Formula; System; Theory; Remark; Result
CH3C(CH2)N* → CH2C(CH2)N* + H* on Al/Cu-terminated η2-CuAl(001) (axes b < c < a); -; harmonic transition-state theory on r²SCAN+rVV10//rev-vdW-DF2; "the same calculation in rev-vdW-DF2 missed its lab check on barriers; the barrier may be too low, as DFT didn't follow the whole path"; "log10 of the forward rate coefficient in s⁻¹ at 200 °C 1.1; log10 of the forward rate coefficient in s⁻¹ at 300 °C 3.1; log10 of the forward rate coefficient in s⁻¹ at 400 °C 4.5; common logarithm of the rate constant of the back reaction in s⁻¹ per site, at 300 °C and unit coverages 4.1"
Si(100)-2×1 surface saturated with H–Si–Si–OH dimers, all oriented the same way within a row; "surface O atom (bonded to H, and to Si of the adsorbate; donating an H bond to O; 1.4 Å above the adsorbate-free surface's top heavy atom) beside reacted SiF2 (turned into F2HOSi (with OH from the slab, on Si)), adsorbate coverage of 0.85 per nm²"; r²SCAN on r²SCAN+rVV10 geometries; "the surface is metastable, as it has a lower form; other products may be lower"; "Bader atomic charge q(O) in the electronic ground state -1.47 e; net Bader charge of the core-ionized oxygen atom, core-hole charge included -0.84 e"
an O vacancy with 2 N in place of 2 O beside it near the interface of amorphous HfO2 on amorphous InGaZn4O7; 0.6 Å into the amorphous InGaZn4O7 from interface 1; DFT-r2SCAN; "one site in one model; a metastable level in HSE06; the glass itself may hold the carrier; a nearby site is lower; a lower state of another sort isn't counted; includes a wider rearrangement of the stack; an unsure charge correction; the same calculation in HSE06 missed its lab check"; (+5/+4) charge transition level above the a-InGaZn4O7 VBM 0.56 eV
reaction Hf(N(CH3)2)2Cp(NH)* → Hf(N(CH3)2)2(Cp)* + NH* on Hf/N-terminated HfN(100); -; RPBE//rev-vdW-DF2; this method puts whole depositions too far uphill; surface reaction energy ΔE, each adsorbate in its own cell 1.16 eV
Ru(0001), with a quarter layer of O in hcp hollows (2×2); "surface Ru atom (bonded to O and 9 Ru, and to Cl of the adsorbate; 1.1 Å below the adsorbate-free surface's top heavy atom; one of 2 alike) beside intact adsorbed WOCl4, coverage 0.99 per nm²"; r²SCAN+rVV10; at best metastable, as a reacted form is lower; "d_Ru-O 2.02 Å; shortest Ru–Ru bond 2.58 Å; maximum Ru–Ru bond length 2.85 Å; d(Ru–Cl_ads) 2.47 Å"
silicon–oxygen bond rupture by the combined action of HF and HCl in water for the Si(CH3)(OH)2–OSi(OH)3 cluster representing a low-k organosilicate; associative route in 1 M pre-associated etchant with 3 extra explicit solvent waters; r²SCAN-D4/SMD//B3LYP-D4; this method missed its lab check; "reactant-complex free energy at 25 °C, referenced to the free reactants 4.6 kJ/mol; Gibbs free energy of the first transition state (Si-F bond formation and 2 H transfers) relative to the separated reactants at 25 °C 41.0 kJ/mol; ΔG of the first intermediate (adduct) vs. separated reactants at 25 °C 33.3 kJ/mol; Gibbs free energy change from the isolated reactants to the second transition state (hydrogen transfer) at 25 °C 39.9 kJ/mol; ΔG(IM2) relative to isolated reactants (adduct, T = 25 °C) 38.3 kJ/mol; Gibbs free energy change from the separated reactants to the product complex at 25 °C -6.2 kJ/mol"
(OH + H)/AlN(10-10) (1 OH per top Al site, 1 H per top N site); etch step *Al + *OH + HF(g) + NH3(g) → *Al-F + H2O(g) + NH3(g) (HF turning OH into H2O, with NH3 as the proton's relay), in-plane cell area of 0.93 nm²; r²SCAN+rVV10; "not checked against measurements; the surface is metastable, as it has a lower form"; "combined adsorption energy E_ads of both molecules in the pre-reaction complex (negative if favourable) -1.36 eV; overall reaction energy (isolated reactants to isolated products) -0.43 eV; reaction energy from separated reactants to adsorbed products -1.60 eV; total desorption energy of the two gaseous products 1.17 eV"
amorphous InGaZnO4 (cooled at 270 K/ps); "O atom (bonded to 1 In, 2 Ga and 1 Zn; 2.61 Å from the defect) at an O vacancy with one H 2.3 Å away (charge -1; as H on metal; the missing O was bonded to 2 In and 2 Zn; the metals nearest to the vacant site are Zn at 1.6 Å, In at 1.8 Å, Zn at 1.9 Å, In at 2.3 Å and Ga at 3.4 Å)"; DFT-r2SCAN; "such values missed their lab check; a learned potential made the glass; it may ionize in a larger cell; metals trap two of the electrons, and in HSE06 such forms are almost never as stable as charge +1; the sign means little, as η is near 1"; "nuclear quadrupole coupling constant C_Q of ¹⁷O -2.09 MHz; η (EFG) 0.94"